Computed values

| formula | symmetry | case | method | result |
|---|---|---|---|---|
| Tl$_{2}$Mn$_{3}$S$_{6}$ | C2/m, monoclinic | (130)-oriented surface | r²SCAN | surface energy 0.3 J/m² |
| MgZn$_{2}$Te$_{3}$ | Cc, monoclinic | temperature: 300, mass of: Mg, mass: 65.4 | Boltzmann equation in r2SCAN+rVV10, with Mg's mass set to 65.4 | mean lattice thermal conductivity at 300 K by the Boltzmann equation in r2SCAN, with one element's mass changed 10.52 W/(m K); lattice thermal conductivity in its best direction at 300 K by the Boltzmann equation in r2SCAN, with one element's mass changed 11.23 W/(m K); lattice thermal conductivity in its worst direction at 300 K by the Boltzmann equation in r2SCAN, with one element's mass changed 10.10 W/(m K); ratio of the best direction's lattice thermal conductivity to the worst's at 300 K by the Boltzmann equation in r2SCAN, with one element's mass changed 1.11; mean lattice thermal conductivity with one isotope of each element at 300 K by the Boltzmann equation in r2SCAN, with one element's mass changed 10.79 W/(m K); mean width of the phonons, as a share of their frequency, at 300 K by the Boltzmann equation in r2SCAN, with one element's mass changed 1.09 % |
| stannite CuZn$_{2}$GaSe$_{4}$ | I-42m, tetragonal | - | r²SCAN | lattice thermal conductivity in its best direction at 300 K by the Boltzmann equation in r2SCAN 9.93 W/(m K); rise in the lattice thermal conductivity in r2SCAN at 300 K with one isotope of each element 1.71 % |
| MgAl$_{2}$GeN$_{4}$ | I-42m, tetragonal | - | r2SCAN+rVV10 | density 3.91 g/cm³; energy above competing phases 37 meV/atom; cohesive energy 5.27 eV/atom |
| Zr$_{4}$AlSnC$_{2}$ | P-6m2, hexagonal | - | Eliashberg theory (on r2SCAN's linear response, with PBEsol's spin-orbit correction) | Sommerfeld coefficient γ in r2SCAN, with any correction for spin-orbit coupling 7.19 mJ/(mol K²); superconducting temperature by anisotropic Eliashberg theory in r2SCAN, with any correction for spin-orbit coupling 0.4 K; electron-phonon coupling λ 0.33; superconducting temperature by isotropic Eliashberg theory 0.0 K; product of λ and the phonons' mean square energy in r2SCAN, with any correction for spin-orbit coupling 243 meV²; logarithmic mean energy of the phonons that couple in r2SCAN, with any correction for spin-orbit coupling 17.4 meV |
| BaLaCuTe3 | Pnma | - | Meep, on r2SCAN with the gap of HSE06 | efficiency of a flat lens's zone at 532 nm 35.4 % |
| Ag$_{5}$Cl$_{7}$ | P-1, triclinic | - | r2SCAN+rVV10 | bulk modulus 45 GPa |
| LaMnSbO$_{6}$ | P-31c, trigonal | - | r²SCAN | bulk modulus 152 GPa |